First-principles data

Task: estimate the DFT (PBEsol) result for La4Pt2Pd2As3P (C2).
Answer: mass density 9.127 g cm⁻³, mean nearest-neighbour (NN) spacing 2.682 Å, a-axis lattice constant 8.629 Å, unit-cell parameter b 14.94 Å, cell length c 9.077 Å and cell angle beta (conventional cell) 118.4 °

Task: estimate the r2SCAN meta-GGA result for LaCuSn2 (#63).
Answer: mass density 7.466 g cm⁻³, mean nearest-neighbour (NN) spacing 2.778 Å, a-axis lattice constant 4.565 Å, unit-cell parameter b 18.79 Å, cell length c 4.562 Å and average Cu-site bond length (5 nearest neighbors) 2.628 Å

Task: estimate the r2SCAN meta-GGA result for Y3AsO6 (#148).
Answer: mass density 5.070 g cm⁻³, mean nearest-neighbour (NN) spacing 2.185 Å, a-axis lattice constant 9.499 Å, cell length c 11.01 Å and average As-site bond length (6 nearest neighbors) 2.166 Å

Q: What does HSE06 hybrid DFT give for LaLuSe3 (#62)?
A: The mass density is 6.631 g cm⁻³, the mean nearest-neighbour (NN) spacing is 2.812 Å, the a-axis lattice constant is 7.675 Å, the unit-cell parameter b is 10.32 Å, the cell length c is 6.968 Å and the average distance from the Se site to its first coordination shell is 2.874 Å.

Task: estimate the r2SCAN meta-GGA result for CSn4 (#141).
Answer: mass density 6.049 g cm⁻³, mean nearest-neighbour (NN) spacing 2.503 Å, a-axis lattice constant 4.153 Å, cell length c 31.00 Å and average distance from the Sn site to its first coordination shell 2.628 Å

Q: What does r2SCAN meta-GGA give for TaNbAsSb (#8)?
A: The mass density is 10.12 g cm⁻³, the mean nearest-neighbour (NN) spacing is 2.659 Å, the a-axis lattice constant is 12.48 Å, the unit-cell parameter b is 3.570 Å, the cell length c is 7.220 Å and the cell angle beta (conventional cell) is 106.2 °.

Q: What does DFT (PBEsol) give for GaSb (#10)?
A: The mass density is 6.937 g cm⁻³, the mean nearest-neighbour (NN) spacing is 3.173 Å, the a-axis lattice constant is 3.173 Å, the unit-cell parameter b is 4.494 Å, the cell length c is 3.215 Å and the cell angle beta (conventional cell) is 90.30 °.
In experiments on GaSb (F-43m), the density is 5.6137 g/cm³ (single crystal, 298 K).

Task: estimate the r2SCAN meta-GGA result for Pt5RuZn4 (#123).
Answer: mass density 15.35 g cm⁻³, mean nearest-neighbour (NN) spacing 2.664 Å, a-axis lattice constant 3.202 Å, cell length c 14.11 Å and average Ru-site bond length (14 nearest neighbors) 2.829 Å

Q: What does r2SCAN meta-GGA give for Ni2AgCuSn4 (#164)?
A: The mass density is 8.466 g cm⁻³, the mean nearest-neighbour (NN) spacing is 2.588 Å, the a-axis lattice constant is 4.059 Å, the cell length c is 10.50 Å and the average Ag-site bond length (8 nearest neighbors) is 2.825 Å.

Task: estimate the DFT (PBEsol) result for Fe5PtNi6 (Cmmm).
Answer: mass density 10.23 g cm⁻³, mean nearest-neighbour (NN) spacing 2.472 Å, a-axis lattice constant 3.533 Å, unit-cell parameter b 10.64 Å, cell length c 7.139 Å and average Pt-site bond length (12 nearest neighbors) 2.546 Å

Task: estimate the DFT (PBEsol) result for tetragonal Mn3Ga (remark: not the ground state).
Answer: mass density 8.299 g cm⁻³, mean nearest-neighbour (NN) spacing 2.518 Å, a-axis lattice constant 3.717 Å, cell length c 6.795 Å and average Mn-site bond length (14 nearest neighbors) 2.675 Å
When it is measured, the density is 7184 kg/m³ (tetragonal, 300 K, from X-ray cell) and a = 3.91, c = 7.1 Å (tetragonal).

Q: What does r2SCAN meta-GGA give for La5Ag4Zn (#123)?
A: The mass density is 7.202 g cm⁻³, the mean nearest-neighbour (NN) spacing is 3.280 Å, the a-axis lattice constant is 3.790 Å, the cell length c is 19.12 Å and the average Zn-site bond length (8 nearest neighbors) is 3.242 Å.

Task: estimate the r2SCAN meta-GGA result for Mg4Be3S6Se (#160).
Answer: mass density 2.417 g cm⁻³, mean nearest-neighbour (NN) spacing 2.260 Å, a-axis lattice constant 3.777 Å, cell length c 65.97 Å and average Mg-site bond length (4 nearest neighbors) 2.397 Å

Q: What does r2SCAN meta-GGA give for SnNi3Au3In3 (#156)?
A: The mass density is 10.68 g cm⁻³, the mean nearest-neighbour (NN) spacing is 2.607 Å, the a-axis lattice constant is 4.205 Å, the cell length c is 12.49 Å and the average Sn-site bond length (11 nearest neighbors) is 3.035 Å.

Q: What does r2SCAN meta-GGA give for Sc5Al3 (I4/mcm)?
A: The mass density is 2.981 g cm⁻³, the mean nearest-neighbour (NN) spacing is 2.876 Å, the a-axis lattice constant is 11.23 Å, the cell length c is 5.404 Å and the average distance from the Sc site to its first coordination shell is 3.249 Å.

Task: estimate the r2SCAN+D3(BJ) result for HgAlBr4 (#2).
Answer: mass density 4.865 g cm⁻³, mean nearest-neighbour (NN) spacing 2.355 Å, a-axis lattice constant 6.671 Å, unit-cell parameter b 6.747 Å, cell length c 9.796 Å and average Al-site bond length (4 nearest neighbors) 2.312 Å

Task: estimate the DFT (PBEsol) result for FeAu (#166) (ferromagnetic (0001) sheets with alternating magnetization).
Answer: mass density 14.41 g cm⁻³ and mean nearest-neighbour (NN) spacing 2.713 Å

Q: What does DFT (PBEsol) give for TaNbV2S6 (R3)?
A: The mass density is 5.744 g cm⁻³, the mean nearest-neighbour (NN) spacing is 2.361 Å, the a-axis lattice constant is 5.731 Å, the cell length c is 17.32 Å and the average S-site bond length (4 nearest neighbors) is 2.406 Å.

Q: What does r2SCAN+rVV10 give for NbSn3S2Se6 (#156)?
A: The mass density is 5.559 g cm⁻³, the mean nearest-neighbour (NN) spacing is 2.643 Å, the a-axis lattice constant is 3.716 Å, the cell length c is 24.65 Å and the average Nb-site bond length (6 nearest neighbors) is 2.599 Å.

Task: estimate the r2SCAN+D3(BJ) result for C2H3AgClN (#11).
Answer: mass density 2.935 g cm⁻³, mean nearest-neighbour (NN) spacing 1.386 Å, a-axis lattice constant 3.751 Å, unit-cell parameter b 6.184 Å, cell length c 9.057 Å and cell angle beta (conventional cell) 96.73 °

Task: estimate the r2SCAN meta-GGA result for Nb3C4 (#71).
Answer: mass density 7.415 g cm⁻³, mean nearest-neighbour (NN) spacing 1.999 Å, a-axis lattice constant 2.953 Å, unit-cell parameter b 3.800 Å, cell length c 13.04 Å and average distance from the C site to its first coordination shell 2.053 Å

Task: estimate the r2SCAN meta-GGA result for cubic TiS2 (#227) (-0.8% uniaxial deformation along [001]).
Answer: mass density 3.162 g cm⁻³, mean nearest-neighbour (NN) spacing 2.422 Å, d_min(S–first shell) 2.422 Å, maximum first-shell bond length around sulfur 2.429 Å and average lateral strain 0.247 %
Experimentally, unstrained TiS2 (C6, P-3m1) has a density of 3.27 g/cm³.

Task: estimate the DFT (PBEsol) result for Cr2P (Fm-3m).
Answer: mass density 5.743 g cm⁻³, mean nearest-neighbour (NN) spacing 2.331 Å, a-axis lattice constant 5.384 Å and average P-site bond length (6 nearest neighbors) 2.331 Å

Task: estimate the HSE06 hybrid DFT result for Bi2Ge2O7 (#227) (+2.4% uniaxial deformation along [001]).
Answer: mass density 8.525 g cm⁻³, mean nearest-neighbour (NN) spacing 2.007 Å, d_min(O–first shell) 1.921 Å, maximum first-shell bond length around oxygen 2.203 Å and average lateral strain -0.695 %